When Mg3Pd4Ga7 (space group C2/m) is calculated with DFT-r2SCAN, the unscreened free-carrier plasma energy ħω_p is 4.99 eV, the smallest principal Drude plasma energy ħω_p is 4.18 eV, the lowest volume plasmon energy E_p is 14.02 eV, the plasmonic FOM (−Re ε/Im ε) at 633 nm is 0.18, the absorptance averaged over the solar spectrum in the opaque limit is 36 % and the visible light transmission (VLT) through a 10 nm film is 21 %.
We ran DFT-r2SCAN on Mg5Pd4Sn (space group P4/mmm, No. 123) and found that its unscreened free-carrier plasma energy ħω_p is 6.43 eV, its smallest principal Drude plasma energy ħω_p is 5.69 eV, its lowest volume plasmon energy E_p is 8.38 eV, its plasmonic FOM (−Re ε/Im ε) at 633 nm is 1.4, its absorptance averaged over the solar spectrum in the opaque limit is 22 % and its visible light transmission (VLT) through a 10 nm film is 33 %.
We ran DFT-r2SCAN on Ta4Nb3W2 (space group C2/m) and found that its unscreened free-carrier plasma energy ħω_p is 7.07 eV, its smallest principal Drude plasma energy ħω_p is 6.50 eV, its lowest volume plasmon energy E_p is 22.82 eV, its plasmonic FOM (−Re ε/Im ε) at 633 nm is 0.01, its absorptance averaged over the solar spectrum in the opaque limit is 33 % and its visible light transmission (VLT) through a 10 nm film is 24 %.
When Sc5Ge3 (space group P63/mcm) is calculated with DFT-r2SCAN, the unscreened free-carrier plasma energy ħω_p is 1.73 eV, the lowest volume plasmon energy E_p is 15.69 eV, the absorptance averaged over the solar spectrum in the opaque limit is 51 %, the visible light transmission (VLT) through a 10 nm film is 24 %, the hyperbolic bandwidth is 0.00 eV and the ⟨ε_2^inter⟩ (800–2500 nm) is 20.